crystal & space group & system & theory & remark & highest phonon wavenumber at q = 0 (without LO–TO splitting) [cm-1] \\
\hline
Ca$_2$CdZnSe$_2$S$_2$ & #5 & - & r²SCAN & without LO-TO splitting & 283 \\
Zr$_3$InB & #221 & - & DFT-LDA & without LO-TO splitting & 623 \\
strontium gallium tantalate & #12 & - & GGA-PBEsol & without LO-TO splitting & 835 \\
BaPt$_4$Ga & #216 & - & HSE & without LO-TO splitting & 207 \\
MgCdHg2Se4 & Pm & on the lattice of MgCdHg2S4 & GGA-PBEsol & without LO-TO splitting & 327 \\
Ti$_2$WNi & #225 & +1.5% uniaxial strain along [001] & r²SCAN & without LO-TO splitting & 283 \\
PbSi3Ge4 & R3m & -2.25% biaxial strain in the (0001) plane & PET-MAD-S 1.6 (machine-learned potential) & without LO-TO splitting & 405 \\
LiVF$_6$ & #12 & +2.4% uniaxial strain along [001] & GGA-PBEsol & without LO-TO splitting & 674 \\